First-principles data

Crystal; System; Theory; Remark; Result
(110) facet of Al3Ta, Al-terminated, with adsorbed Al atoms; 1.4 nm² cell; r²SCAN+rVV10//rev-vdW-DF2; "not checked against measurements; lies above a mixture of thinner and denser layers in rev-vdW-DF2"; "average formation energy per adsorbate with respect to solid Al, 2.2 adsorbates/nm² 0.30 eV; average formation energy per adsorbate with respect to solid Al, 4.3 adsorbates/nm² 0.20 eV; average formation energy per adsorbate with respect to solid Al, 6.5 adsorbates/nm² 0.17 eV; average formation energy per adsorbate with respect to solid Al, 8.6 adsorbates/nm² 0.09 eV; average formation energy per adsorbate with respect to solid Al, 10.8 adsorbates/nm² 0.11 eV; average formation energy per adsorbate with respect to solid Al, 12.9 adsorbates/nm² 0.10 eV"
SiCl adlayer on Si-terminated TiSi2 (C54) (111); 1.36 nm² cell; RPBE//rev-vdW-DF2; "not checked against measurements; the surface itself rearranges; at best metastable in rev-vdW-DF2"; "average formation energy ΔE_form per adsorbed species at 5.9 adsorbates/nm², with gaseous SiH4, HCl and H2 as references -0.67 eV; average formation energy ΔE_form per adsorbed species at 11.0 adsorbates/nm², with gaseous SiH4, HCl and H2 as references -0.09 eV"
an adlayer of CHC on Ru(0001); 1.02 nm² cell; optB88-vdW//rev-vdW-DF2; at best metastable in rev-vdW-DF2; average formation energy per adsorbate at a coverage of 9.8 nm⁻², relative to gas-phase CH4 and H2 3.24 eV
CN adlayer on Si-terminated CoSi2(111); 1.12 nm² cell; optB88-vdW//rev-vdW-DF2; "not checked against measurements; at best metastable in rev-vdW-DF2"; average formation energy ΔE_form per adsorbed species at 9.9 adsorbates/nm², with gaseous CH4, NH3 and H2 as references 2.71 eV